| compound | symmetry | method | density of states within about 0.2 eV of the Fermi energy [states/eV per atom] | avg. Fermi velocity vF [10⁵ m/s] |
|---|---|---|---|---|
| D022 TiAl3 | I4/mmm | DFT-PBEsol | 0.436 | 4.600 |